Calculated properties

At the hybrid DFT (HSE06) level, a tungsten–vacancy defect pair (W(Hf)–V(O)) in monoclinic HfO2 [P21/c] (charge +2, spin 1, on the O site with 3 Hf at a mean 2.08 Å, about C1 symmetry, nucleus: O with 1 W at 1.93 Å and 2 Hf at 2.12 to 2.22 Å, 1.93 Å from the atom with the most spin) shows an isotropic hyperfine parameter a for ¹⁷O of 2.20 MHz, an anisotropic ¹⁷O hyperfine coupling constant b (A∥ = a + 2b) of -3.82 MHz, an eQV_zz/h at the ¹⁷O nucleus of 2.93 MHz, an EFG asymmetry parameter η of 0.41, a N↑ − N↓ in the atom's Voronoi cell of 0.056 electrons and a site-projected net spin of s character (PAW sphere) of -0.001 electrons.